Simulation summary

Q: What does r2SCAN with HSE06 band edges give for Si_{O} in tetragonal zirconium(IV) oxide in #137 (remark: further charges may be stable)?
A: The transition level (2-/4+) above E_v is 4.53 eV and the transition level (2-/4+) below E_c is 1.18 eV.